Computed values

We ran r2SCAN meta-GGA on tetragonal Au4Li [No. 139] (keeping the Au4Cu lattice) and found that its mean nearest-neighbor separation is 2.761 Å and its mean bond length between the Li site and its 12 nearest neighbours is 2.753 Å. We ran r2SCAN meta-GGA on TiZn2 [P-62m] (on the lattice of ScZn2) and found that its mean nearest-neighbor separation is 2.658 Å and its mean bond length between the Ti site and its 11 nearest neighbours is 2.921 Å. When triclinic GaB4As3PSb [No. 1] ([100] axis strained by -2.4%, remaining dimensions unchanged) is calculated with r2SCAN meta-GGA, the mean nearest-neighbor separation is 2.073 Å, the shortest B nearest-neighbour distance is 1.971 Å and the longest center-to-vertex distance in the B coordination polyhedron is 2.268 Å. We ran r2SCAN meta-GGA on cubic ordered HfGe0.25Sn0.75 [No. 215] (keeping the Pb4GeSn3 lattice) and found that its mean nearest-neighbor separation is 2.813 Å and its mean bond length between the Hf site and its 4 nearest neighbours is 2.887 Å. When GaAl5PAs5 [P3m1] (+2.4% biaxial strain in the (0001) plane, other dimensions held) is calculated with r2SCAN meta-GGA, the mean nearest-neighbor separation is 2.470 Å, the shortest P nearest-neighbour distance is 2.400 Å and the longest center-to-vertex distance in the P coordination polyhedron is 2.463 Å. We ran r2SCAN meta-GGA on rhombohedral ordered Mg0.25Hg0.75S0.5Se0.5 [No. 160] (keeping the MgCd3S2Se2 lattice) and found that its mean nearest-neighbor separation is 2.562 Å and its mean bond length between the Hg site and its 4 nearest neighbours is 2.603 Å. We ran r2SCAN meta-GGA on hexagonal RuSi2Al6 [No. 189] (keeping the RuGa2Al6 lattice) and found that its mean nearest-neighbor separation is 2.591 Å and its mean bond length between the Si site and its 9 nearest neighbours is 2.712 Å. We ran DFT (PBEsol) on rhombohedral CdGaSbSe [No. 160] (keeping the CdGaSbS lattice) and found that its mean nearest-neighbor separation is 2.506 Å and its mean bond length between the Se site and its 4 nearest neighbours is 2.565 Å. When monoclinic ordered Ga0.75Al0.25As0.25Sb0.75 [No. 8] (keeping the Ga3AlPSb3 lattice) is calculated with r2SCAN meta-GGA, the mean nearest-neighbor separation is 2.536 Å and the mean bond length between the As site and its 4 nearest neighbours is 2.484 Å. We ran r2SCAN meta-GGA on tetragonal CsPb2F5 [No. 139] ([100] axis strained by +1.6%, remaining dimensions unchanged) and found that its mean nearest-neighbor separation is 2.456 Å, its shortest Pb nearest-neighbour distance is 2.309 Å and its longest center-to-vertex distance in the Pb coordination polyhedron is 2.429 Å. When monoclinic ordered In0.25Ga0.25Al0.5P0.5Sb0.5 [No. 3] (+2.4% (001) biaxial strain, out-of-plane dimension fixed) is calculated with HSE06 hybrid DFT, the mean nearest-neighbor separation is 2.538 Å, the shortest In nearest-neighbour distance is 2.621 Å and the longest center-to-vertex distance in the In coordination polyhedron is 2.778 Å. When trigonal VTi2SiC4 [No. 156] (keeping the WTi2SiC4 lattice) is calculated with r2SCAN meta-GGA, the mean nearest-neighbor separation is 1.963 Å and the mean bond length between the V site and its 4 nearest neighbours is 1.981 Å.